Ti$_2$Nb$_2$C$_3$Cl$_2$ (R$\bar{3}$m)
functional: isotropic Eliashberg theory in r2SCAN
superconducting critical temperature T$_c$ from the isotropic Eliashberg equations: 9.6 K

VReB2 (I41md), spin-orbit: if heavy
functional: Eliashberg theory (on r2SCAN's linear response, with PBEsol's spin-orbit correction)
superconducting critical temperature T$_c$ from the isotropic Eliashberg equations: 1.0 K
r2SCAN superconducting critical temperature from the anisotropic Eliashberg equations with any spin–orbit coupling (SOC) correction applied: 1.2 K
λ$_e$-ph: 0.45
logarithmic average phonon frequency ω$_{log}$ in r2SCAN, including any spin-orbit correction: 26.0 meV
electronic heat capacity coefficient calculated with r2SCAN, after any correction for spin-orbit interaction: 4.96 mJ/(mol K²)
clean-limit λ$_L$ (r2SCAN, SOC-corrected where applicable): 49 nm